Calculated properties

Compound	Space group	System	Method	PBEsol+U+V band gap [eV]
hexagonal Sr5V3O13	P63/m	element: V	PBEsol+U+V (U and V by linear response)	0.68
orthorhombic YNiWO6	Pna21	element: Ni	PBEsol+U+V (U and V by linear response)	0.34